Calculated properties

Within LDA, tetragonal Cd2ZnN2 (I4/mmm) is found to have a density of states N(E) averaged over approximately EF ± 0.2 eV of 0.097 states/eV per atom.
orthorhombic PdSn4 (Ccce) (-2.25% biaxial strain in the (100) plane) was studied in r2SCAN+rVV10, where its density of states N(E) averaged over approximately EF ± 0.2 eV equals 0.330 states/eV per atom.